- TaTiMo2 (space group Cmmm), on the lattice of TaWMo2: optB86b-vdW density of states N(E) averaged over approximately EF ± 0.2 eV 1.153 states/eV per atom, average Fermi velocity 3.955 10⁵ m/s
- Li₂Pt₃ (space group No. 164): r²SCAN density of states N(E) averaged over approximately EF ± 0.2 eV 0.318 states/eV per atom, orientationally averaged unscreened plasma frequency 7.560 eV, bare in-plane plasma frequency ωp,ab 9.233 eV, ωp ∥ c 0.974 eV, ρ × λ (directional average) 8.883 10⁻¹⁶ Ω m², resistivity–mean free path product in the basal plane 5.968 10⁻¹⁶ Ω m²
- ScSi (scandium monosilicide) (space group No. 63), using the YSi cell parameters: PBEsol density of states N(E) averaged over approximately EF ± 0.2 eV 0.605 states/eV per atom, average Fermi velocity 3.763 10⁵ m/s
- Mo2TiS3Se3 (space group P3m1), on the lattice of Hf2TiS3Se3: rVV10 density of states N(E) averaged over approximately EF ± 0.2 eV 0.574 states/eV per atom
- MnNi₄Pd (space group No. 216): HISS density of states N(E) averaged over approximately EF ± 0.2 eV 0.405 states/eV per atom, largest on-site spin moment 4.461 μB
- MgPd₂Pt (space group No. 123): PBEsol density of states N(E) averaged over approximately EF ± 0.2 eV 0.959 states/eV per atom, average Fermi velocity 3.526 10⁵ m/s, arithmetic mean of the Voigt and Reuss shear moduli 59.97 GPa, E_Hill 161.1 GPa, second-order elastic constant C11 215.5 GPa, second-order elastic constant C12 139.8 GPa
- Al₄CuNi₂ (space group No. 139): PBEsol density of states N(E) averaged over approximately EF ± 0.2 eV 0.335 states/eV per atom
- CuPSnTe (space group No. 160): HSE12s density of states N(E) averaged over approximately EF ± 0.2 eV 0.116 states/eV per atom
- CGe₆Si (space group No. 160): GFN1-xTB (tight binding) density of states N(E) averaged over approximately EF ± 0.2 eV 0.128 states/eV per atom
- CdCuOS (space group P4/nmm), +0.75% biaxial strain in the (100) plane: r²SCAN density of states N(E) averaged over approximately EF ± 0.2 eV 0.242 states/eV per atom, strain energy 0.454 meV per atom, average in-plane stress (tensile positive) 0.735 GPa
- Fe₃Si₂W (space group No. 123), uniaxial strain ∥ [100]: +0.75%: HSE06 density of states N(E) averaged over approximately EF ± 0.2 eV 0.260 states/eV per atom, strain energy 0.778 meV per atom, uniaxial normal stress (compression negative) 3.311 GPa
- Sc4S (space group R-3m), at 1 GPa: HSE06 density of states N(E) averaged over approximately EF ± 0.2 eV 0.947 states/eV per atom